Within r2SCAN+rVV10, Pt(MeCp)Me3 adsorbed on fluorinated monoclinic HfO2(001), with 7.6 bridging F per nm² (molecular adsorption, coverage 0.95 nm⁻²) (remark: one of several forms of this termination; the surface is metastable, as it has a lower form) is found to have a shortest bond from adsorbate C to surface Hf of 2.68 Å, a largest change in Pt-C bond length on adsorption of 0.039 Å and a largest change in C-C bond length on adsorption of 0.022 Å.